First-principles data

crystal & symmetry & system & theory & remark & result & measured \\
\hline
CaFAt & P4/nmm, #129 & nanosheet, 2L & rVV10 & - & electron affinity 2.93 eV & - \\
GeO$_{2}$ (germanium dioxide) & - & thin film exposing the (001) face, around 10 angstroms thick, outermost oxygen swapped out for tellurium & DFT-PBEsol & doubtful & work function 5.38 eV & - \\
HfTi$_{3}$Ir$_{2}$Al$_{16}$ & I4mm, #107 & - & PET-OMat-S (machine-learned potential) & - & bulk modulus 111 GPa & - \\
SrSnP$_{2}$O$_{8}$ & P$\bar{3}$, #147 & - & DFT-HSE06 & - & theoretical widest gap near the Fermi level 5.865 eV; theoretical gap between filled and empty levels 5.865 eV & SrSnP2O8 (phase not stated): optical gap 3.76 eV (UV absorption edge, UV-Vis absorption) \\
Au$_{2}$Rh$_{2}$Ge$_{2}$Se$_{5}$S$_{3}$ & Cm, #8 & - & DFT-HSE06 & - & density 7.272 g/cm³; mean distance to the nearest neighbour 2.410 Å; lattice constant a 12.62 Å; lattice constant b 7.371 Å; lattice constant c 7.428 Å; β of the conventional cell 125.2 ° & - \\
HfS$_{2}$ (hafnium disulfide) & R$\bar{3}$m, #166 & - & vdW-DF3-opt1 & - & theoretical band gap 1.04 eV & HfS2 (phase not stated): band gap 1.96 eV (single crystal, 298 K, indirect, E perpendicular to c, optical transmission) \\
InAl4P4As & R3m & - & DFT-PBEsol & - & theoretical smallest direct gap 1.929 eV & - \\
Ge5Si4C & R3m & (11-20) surface, 7.6 Å film & HISS & - & electron affinity 4.64 eV & - \\
MgIn2Bi & P4/mmm & Ge substituting for In, 1 in 16 & DFT-r2SCAN & doubtful: this method may have relaxed the cell to another structure than the given one & density of states within about 0.4 eV of the Fermi level 0.392 states/eV per atom & - \\
Sr$_{2}$SnO$_{4}$ (strontium orthostannate) & Cmce, #64 & vanadium incorporated on the strontium sublattice, 8.33% V substitution & DFT-HSE06 & doubtful: two programs disagree under PBEsol & largest spin moment on one atom 2.243 μB & - \\
HfSc$_{3}$Ge$_{4}$Sb$_{4}$ & I4mm, #107 & - & PET-OMAD-S (machine-learned potential) & - & bulk modulus 84 GPa & - \\
Nb4O5 & P42/nmc & - & r2SCAN+SOC & - & density of states within about 0.4 eV of the Fermi level 0.294 states/eV per atom & - \\
Pd$_{6}$CdGa & P$\bar{6}$m2, #187 & - & DFT-HSE06 & - & volume 15.4 Å³/atom & - \\
K$_{2}$NaInP$_{2}$ & C2/c, #15 & neutral phosphorus self-interstitial (P$_{\mathrm{i}}$), supercell of 24 atoms & DFT (LDA) & doubtful & net spin moment of the cell 0.000 μB; largest spin moment on one atom 0.000 μB & - \\
ordered Sr$_{0.5}$Ca$_{0.5}$Ga & Amm2, #38 & - & PET-OMat-S (machine-learned potential) & - & shear modulus (Hill average) 20.68 GPa; Young's modulus (Hill average) 50.42 GPa; Poisson's ratio (Hill average) 0.219; longitudinal speed of sound in a polycrystal 3.864 km/s; transverse speed of sound in a polycrystal 2.318 km/s; elastic Debye temperature 249.0 K & - \\
NiBi$_{3}$(010) slab & Pnma, #62 & 10.2-Å-thick slab & DFT-HSE06 & - & density of states within about 0.2 eV of the Fermi level 0.253 states/eV per atom & - \\
IrBi2 (110) & C2/m, #12 & 7.8 Å film & DFT-PBEsol & - & mean distance to the nearest neighbour 2.685 Å; distance between the film's outermost nuclei 6.691 Å; shortest distance between two atoms 2.651 Å & - \\
NbWCo$_{4}$ & P$\bar{3}$m1, #164 & - & HISS & - & density of states within about 0.4 eV of the Fermi level 0.708 states/eV per atom & - \\
InBi (indium bismuthide) & P4/nmm, #129 & phosphorus incorporated on the bismuth sublattice (PBi), 12.5% P substitution & DFT-r2SCAN & doubtful: it relaxed to a cell whose proportions differ from the given one's by over 8% & density of states within about 0.4 eV of the Fermi level 0.336 states/eV per atom & - \\
MgPt$_{6}$Sn & P4/mmm, #123 & neutral vacant platinum site (VPt) (next to 2 Mg, 8 Pt and 2 Sn), supercell of 32 atoms & DFT-PBEsol & - & density of states within about 0.4 eV of the Fermi level 0.617 states/eV per atom & - \\
Nb4InTe4Se4 & F-43m & - & PET-MAD-S 1.6 (machine-learned potential) & without LO-TO splitting & highest zone-center phonon 237 cm-1 & - \\
FeRhPdZn & F-43m & (110) surface, 6.3 Å film & DFT-PBEsol & - & magnetic moment 1.00 μB/atom & - \\
V$_{3}$Fe$_{2}$(110) slab & P4/mmm, #123 & 4.1-Å-thick slab & DFT-PBEsol & - & work function 4.69 eV & - \\
epsilon-indium sulfide & - & - & DFT-HSE06 & - & theoretical widest gap near the Fermi level 1.430 eV; theoretical gap between filled and empty levels 1.430 eV & In2S3 (β, I41/amd): band gap 2.0 eV (direct) \\